r²SCAN+U gives MgMnO2 (Fd-3m) a minimum Mg–O interatomic distance of 2.12 angstrom and a minimum Mn–O interatomic distance of 2.21 angstrom.
r²SCAN+U+rVV10 gives KAgFe2Br8 (P-3) a minimum Fe–Br interatomic distance of 2.35 angstrom, a minimum Ag–Br interatomic distance of 2.81 angstrom and a minimum K–Br interatomic distance of 3.79 angstrom.
r²SCAN predicts that Ti2PdIn (P21/m) has a shortest Ti–Ti distance of 2.82 angstrom and a minimum Pd–In interatomic distance of 2.83 angstrom.
r²SCAN+rVV10 predicts that C14H18N4Se2 (P-1, no. 2) has a minimum C–H interatomic distance of 1.08 angstrom, a minimum C–N interatomic distance of 1.33 angstrom and a minimum C–Se interatomic distance of 1.93 angstrom.
r²SCAN+rVV10 predicts that C14H9Cl3N2OS (P-1) has a minimum H–N interatomic distance of 1.02 angstrom, a minimum C–H interatomic distance of 1.08 angstrom, a minimum C–O interatomic distance of 1.22 angstrom, a minimum C–N interatomic distance of 1.33 angstrom, a shortest C–C distance of 1.38 angstrom and a minimum C–S interatomic distance of 1.68 angstrom.
r²SCAN predicts that Ni3Al5 intermetallic (C2/c, no. 15) has a minimum Ni–Al interatomic distance of 2.43 angstrom.
r²SCAN predicts that Sc4Ru2Cu intermetallic (R-3m, no. 166) has a minimum Sc–Ru interatomic distance of 2.71 angstrom and a minimum Sc–Cu interatomic distance of 2.79 angstrom.
r²SCAN gives Sr2IrZn7 intermetallic (P-4m2, no. 115) a minimum Ir–Zn interatomic distance of 2.53 angstrom, a shortest Zn–Zn distance of 2.53 angstrom and a minimum Sr–Zn interatomic distance of 3.24 angstrom.
r²SCAN+rVV10 predicts that AcHI2 (R3m, no. 160) has a minimum Ac–H interatomic distance of 2.53 angstrom and a minimum Ac–I interatomic distance of 3.37 angstrom.
r²SCAN gives BaSbO2F (Cmcm, no. 63) a minimum Sb–O interatomic distance of 2.04 angstrom, a minimum Ba–O interatomic distance of 2.73 angstrom and a minimum Ba–F interatomic distance of 2.93 angstrom.
r²SCAN+rVV10 gives RbTlHgBr4 (P21/m) a minimum Hg–Br interatomic distance of 2.58 angstrom, a minimum Tl–Br interatomic distance of 3.27 angstrom and a minimum Rb–Br interatomic distance of 3.41 angstrom.
r²SCAN gives Y4Pt3Ag (Pm) a minimum Y–Pt interatomic distance of 2.85 angstrom and a minimum Pt–Ag interatomic distance of 2.86 angstrom.
r²SCAN predicts that NaPaOS2 (Cmcm, no. 63) has a minimum Pa–O interatomic distance of 2.14 angstrom and a minimum Na–S interatomic distance of 2.75 angstrom.
r²SCAN gives TiV6Mn2 intermetallic (C2/m, no. 12) a minimum V–Mn interatomic distance of 2.43 angstrom and a minimum Ti–Mn interatomic distance of 2.56 angstrom.
r²SCAN gives K2Ce(NO3)6 (P2_1/c, no. 14) a minimum N–O interatomic distance of 1.21 angstrom, a minimum Ce–O interatomic distance of 2.51 angstrom and a minimum K–O interatomic distance of 2.80 angstrom.
r²SCAN+rVV10 predicts that chromium tin sulfide (CrSnS3) (P2_1/m, no. 11) has a minimum Cr–S interatomic distance of 2.41 angstrom and a minimum Sn–S interatomic distance of 2.50 angstrom.